| Crystal | Case | Functional | Remark | Result |
|---|---|---|---|---|
| low-density a-InGaZnO₄ model with ρ = 5.53 g·cm⁻³ | O atom (bonded to 2 In and 1 Ga; 2.84 Å from the defect) at interstitial H (charge +1; as a hydroxyl; nearest metals Ga at 2.4 Å, Ga at 2.6 Å, Zn at 2.6 Å, Zn at 2.9 Å and Ga at 3.0 Å) | LAK on r²SCAN geometries | such values missed their lab check; a learned potential made the glass | oxygen-17 quadrupolar coupling C_Q 3.92 MHz |
| amorphous In-Ga-Zn oxide (In:Ga:Zn = 5:1:3) | O atom (bonded to 2 In, 1 Ga and 1 Zn; 2.48 Å from the defect) at interstitial H (charge -1; as H on metal; nearest metals In at 1.8 Å, Zn at 1.9 Å, In at 2.7 Å, Zn at 2.8 Å and Zn at 3.6 Å) | r2SCAN | such values missed their lab check; a learned potential made the glass; usually not the lowest form at this charge | oxygen-17 quadrupolar coupling C_Q -2.83 MHz; quadrupolar asymmetry parameter ηQ 0.54 |
| amorphous In-Zn oxide (In:Zn = 1:3) | O atom (bonded to 1 In and 3 Zn; 3.33 Å from the defect) at interstitial H (charge -1; as a hydroxyl; nearest metals Zn at 2.2 Å, Zn at 2.4 Å, Zn at 2.4 Å, Zn at 2.4 Å and Zn at 2.4 Å) | HSE06 on r²SCAN geometries | such values missed their lab check; a learned potential made the glass; it may ionize in a larger cell; metals trap two of the electrons, and in HSE06 such forms are almost never as stable as charge +1 | oxygen-17 quadrupolar coupling C_Q 1.55 MHz |
| a-In₂O₃ | O atom (bonded to 4 In at 2.15 to 2.30 Å), pristine, quenched model 1 | r2SCAN | such values missed their lab check; a learned potential made the glass | oxygen-17 quadrupolar coupling C_Q 2.74 MHz; quadrupolar asymmetry parameter ηQ 0.49 |
| amorphous phase of In-Ga-Zn-O with 3:1:2 cation stoichiometry | O atom (bonded to 3 In and 1 Zn; 2.80 Å from the defect) at an O vacancy holding one H (charge +1; as H on metal; the missing O was bonded to 1 In and 3 Zn; nearest metals Zn at 2.0 Å, In at 2.1 Å, Zn at 2.4 Å, Zn at 2.5 Å and Zn at 3.4 Å) | LAK on r²SCAN geometries | such values missed their lab check; a learned potential made the glass | oxygen-17 quadrupolar coupling C_Q -2.82 MHz |
| amorphous Ga2O3 | O atom (of a hydroxyl; neighbours Ga at 1.88 Å (which has 4 O), Ga at 1.99 Å (5 O); H at 0.983 Å; 0.98 Å from the defect) at interstitial H (charge +1; as a hydroxyl; nearest metals Ga at 2.4 Å, Ga at 2.5 Å, Ga at 2.7 Å, Ga at 3.1 Å and Ga at 3.3 Å) | r2SCAN | such values missed their lab check; a learned potential made the glass; includes a lasting rearrangement of the glass; the sign means little, as η is near 1 | oxygen-17 quadrupolar coupling C_Q 6.24 MHz; quadrupolar asymmetry parameter ηQ 0.85 |
| amorphous In-Zn oxide (In:Zn = 5:1) | O atom (bonded to 4 In; 3.11 Å from the defect) at an O vacancy (charge 0; the missing O was bonded to 3 In and 1 Zn; nearest metals In at 1.8 Å, Zn at 2.4 Å, In at 2.6 Å, In at 2.7 Å and In at 3.0 Å) | HSE06 on r²SCAN geometries | such values missed their lab check; a learned potential made the glass; it may ionize in a larger cell | oxygen-17 quadrupolar coupling C_Q 1.28 MHz |
| amorphous In-Ga-Zn oxide (In:Ga:Zn = 1:4:1) | O atom (bonded to 3 Ga at 1.83 to 1.96 Å), defect-free, quenched sample 2 | LAK on r²SCAN geometries | such values missed their lab check; a learned potential made the glass | oxygen-17 quadrupolar coupling C_Q 4.90 MHz |
| amorphous phase of In-Ga-Zn-O with 2:1:1 cation stoichiometry | O atom (bonded to 1 In, 1 Ga and 1 Zn; to 1 In, 1 Ga and 2 Zn without the defect; 2.65 Å from the defect) at an O vacancy holding two H (charge 0; as two H on metals; the missing O was bonded to 1 In, 1 Ga and 1 Zn; nearest metals Zn at 1.5 Å, Ga at 2.0 Å, In at 2.2 Å, Ga at 2.8 Å and Zn at 3.7 Å) | LAK on r²SCAN geometries | such values missed their lab check; a learned potential made the glass | oxygen-17 quadrupolar coupling C_Q 3.88 MHz |
| amorphous indium gallium oxide with an atomic In:Ga ratio of 3:1 | O atom (bonded to 2 In and 1 Ga; 3.67 Å from the defect) at interstitial H (charge -1; as a hydroxyl; nearest metals Ga at 2.4 Å, Ga at 2.5 Å, In at 2.7 Å, Ga at 2.8 Å and In at 3.0 Å) | HSE06 on r²SCAN geometries | such values missed their lab check; a learned potential made the glass; it may ionize in a larger cell; metals trap two of the electrons, and in HSE06 such forms are almost never as stable as charge +1; includes a lasting rearrangement of the glass | oxygen-17 quadrupolar coupling C_Q 4.56 MHz |
| amorphous In-Ga-Zn oxide (In:Ga:Zn = 5:1:6) | O atom (bonded to 2 In and 1 Ga at 1.87 to 2.21 Å), defect-free, quenched sample 1 | LAK on r²SCAN geometries | such values missed their lab check; a learned potential made the glass; the sign means little, as η is near 1 | oxygen-17 quadrupolar coupling C_Q -2.08 MHz |
| amorphous phase of In-Ga-Zn-O with 3:1:1 cation stoichiometry | O atom (bonded to 1 In, 1 Ga and 2 Zn; 3.59 Å from the defect) at an O vacancy (charge +2; the missing O was bonded to 2 In and 1 Zn; nearest metals In at 2.6 Å, In at 2.6 Å, Zn at 2.9 Å, Ga at 3.1 Å and In at 3.5 Å) | r2SCAN | such values missed their lab check; a learned potential made the glass; includes a lasting rearrangement of the glass; the sign means little, as η is near 1 | oxygen-17 quadrupolar coupling C_Q -1.81 MHz; quadrupolar asymmetry parameter ηQ 0.99 |
| amorphous phase of In-Ga-Zn-O with 2:1:2 cation stoichiometry | O atom (neighbours Ga at 1.84 Å (which has 4 O), Ga at 1.90 Å (3 O), In at 2.10 Å (5 O); 2.87 Å from the defect) at an O vacancy holding one H (charge -1; as H on metal; the missing O was bonded to 2 Ga and 1 Zn; nearest metals Zn at 1.7 Å, Ga at 1.8 Å, Ga at 2.6 Å, Zn at 2.9 Å and In at 3.2 Å) | r2SCAN | such values missed their lab check; a learned potential made the glass; it may ionize in a larger cell; metals trap two of the electrons, and in HSE06 such forms are almost never as stable as charge +1; includes a lasting rearrangement of the glass | oxygen-17 quadrupolar coupling C_Q 6.30 MHz; quadrupolar asymmetry parameter ηQ 0.36 |
| amorphous Ga-Zn oxide (Ga:Zn = 2:1) | O atom (bonded to 1 Ga and 2 Zn; 2.38 Å from the defect) at interstitial H (charge -1; as H on metal; nearest metals Ga at 1.6 Å, Ga at 2.1 Å, Ga at 2.9 Å, Zn at 3.1 Å and Zn at 3.2 Å) | LAK on r²SCAN geometries | such values missed their lab check; a learned potential made the glass; usually not the lowest form at this charge; includes a lasting rearrangement of the glass | oxygen-17 quadrupolar coupling C_Q 5.12 MHz |
| amorphous phase of In-Ga-Zn-O with 3:2:1 cation stoichiometry | O atom (bonded to 3 In and 1 Zn at 2.04 to 2.23 Å), pristine, quenched model 1 | r2SCAN | such values missed their lab check; a learned potential made the glass | oxygen-17 quadrupolar coupling C_Q 1.28 MHz; quadrupolar asymmetry parameter ηQ 0.70 |
| amorphous phase of In-Ga-Zn-O with 2:2:1 cation stoichiometry | O atom (bonded to 3 In and 1 Ga; 3.73 Å from the defect) at interstitial H (charge -1; as H on metal; nearest metals In at 1.9 Å, In at 2.0 Å, Ga at 2.8 Å, Ga at 3.0 Å and In at 3.3 Å) | LAK on r²SCAN geometries | such values missed their lab check; a learned potential made the glass; usually not the lowest form at this charge | oxygen-17 quadrupolar coupling C_Q 3.56 MHz |